Calculated properties

PBEsol on HSE06 geometries run on zircon-type O₄SiZr, aluminum at the silicon position (Al(Si)), Q = +1, S = 1, ~C2 (remark: a lower, rearranged state exists; not a gapped ground state in this method) finished: sum of Al atomic spin populations = -0.01 electrons, sum of O atomic spin populations = 2.07 electrons, sum of Si atomic spin populations = -0.01 electrons, sum of Zr atomic spin populations = -0.05 electrons
HSE06 run on sapphire (Al₂O₃), calcium at the aluminum position adjacent to hafnium at the aluminum position (Ca(Al)–Hf(Al)), Q = +2, S = 1, ~C1 finished: sum of Al atomic spin populations = -0.03 electrons, sum of Ca atomic spin populations = 0.03 electrons, sum of Hf atomic spin populations = 0.00 electrons, sum of O atomic spin populations = 2.00 electrons
DD-PBE0 on HSE06 geometries run on AlN, lithium at the aluminum position adjacent to scandium at the aluminum position (Li(Al)–Sc(Al)), 0 charge state, spin-1, near-Cs symmetry finished: sum of Al atomic spin populations = 0.00 electrons, sum of Li atomic spin populations = 0.07 electrons, sum of N atomic spin populations = 1.92 electrons, sum of Sc atomic spin populations = 0.01 electrons
PBEsol on HSE06 geometries run on MgO (Fm-3m), Al on Mg's site next to N on O's site, charge +1, spin 1/2, about C2v symmetry finished: sum of Al atomic spin populations = 0.00 electrons, sum of Mg atomic spin populations = 0.05 electrons, sum of N atomic spin populations = 0.68 electrons, sum of O atomic spin populations = 0.28 electrons
r²SCAN on HSE06 geometries run on ordered Hf₀.₅Zr₀.₅O₂ (Pc, no. 7), aluminum at the hafnium position adjacent to lanthanum at the zirconium position (Al(Hf)–La(Zr)), polar orthorhombic, layer-by-layer Hf/Zr ordering on (001), defect charge -1, total spin 1/2, defect point group ≈ C1 (remark: this charge is never the stable one) finished: sum of Al atomic spin populations = -0.01 electrons, sum of Hf atomic spin populations = 0.00 electrons, sum of La atomic spin populations = 0.01 electrons, sum of O atomic spin populations = 1.02 electrons, sum of Zr atomic spin populations = -0.02 electrons
PBEsol on HSE06 geometries run on monoclinic ZrO2 (P21/c), Al on Zr's site next to N on O's site, charge +1, spin 1/2, on the O site with 3 Zr at a mean 2.09 Å, about C1 symmetry (remark: this charge is never the stable one) finished: sum of Al atomic spin populations = 0.00 electrons, sum of N atomic spin populations = 0.72 electrons, sum of O atomic spin populations = 0.27 electrons, sum of Zr atomic spin populations = 0.01 electrons
r²SCAN on HSE06 geometries run on quartz-type GeO₂, aluminum at the germanium position adjacent to nitrogen at the oxygen position (Al(Ge)–N(O)), Q = 0, S = 1, ~C1 finished: sum of Al atomic spin populations = -0.01 electrons, sum of Ge atomic spin populations = 0.00 electrons, sum of N atomic spin populations = 1.80 electrons, sum of O atomic spin populations = 0.21 electrons
HSE06 run on Si, substitutional aluminum atom adjacent to a substitutional selenium atom (Al(Si)–Se(Si)), charge state 0, total spin 1/2, approximate point group C3v (remark: probably depends on the cell's size) finished: sum of Al atomic spin populations = 0.02 electrons, sum of Se atomic spin populations = 0.04 electrons, sum of Si atomic spin populations = 0.94 electrons
HSE06 run on hexagonal La2O3 (P-3m1), Al on La's site next to Ge on La's site, charge 0, spin 1/2, about C1 symmetry (remark: this charge is never the stable one) finished: sum of Al atomic spin populations = 0.01 electrons, sum of Ge atomic spin populations = 0.51 electrons, sum of La atomic spin populations = 0.03 electrons, sum of O atomic spin populations = 0.45 electrons
HSE06 run on tetragonal rutile O₂Sn, aluminum at the tin position adjacent to tantalum at the tin position (Al(Sn)–Ta(Sn)), q = +1, S = 1/2, approximate Cs symmetry finished: sum of Al atomic spin populations = -0.01 electrons, sum of O atomic spin populations = 1.02 electrons, sum of Sn atomic spin populations = -0.01 electrons, sum of Ta atomic spin populations = 0.00 electrons
DD-PBE0 on HSE06 geometries run on 4H-SiC (P63mc), Al on Si's site next to Al on Si's site, 4H polytype, charge -1, spin 1/2, on the hexagonal site of Si and the hexagonal site of Si, about Cs symmetry finished: sum of Al atomic spin populations = 0.06 electrons, sum of C atomic spin populations = 0.92 electrons, sum of Si atomic spin populations = 0.02 electrons
PBEsol on HSE06 geometries run on cubic O₃Y₂, aluminum at the yttrium position adjacent to zirconium at the yttrium position (Al(Y)–Zr(Y)), q = 0, S = 1/2, 6-fold and 6-fold coordinated Y sites with mean O–Y distances of 2.28 and 2.28 Å, approximate C1 symmetry finished: sum of Al atomic spin populations = 0.01 electrons, sum of O atomic spin populations = 0.39 electrons, sum of Y atomic spin populations = 0.60 electrons, sum of Zr atomic spin populations = 0.00 electrons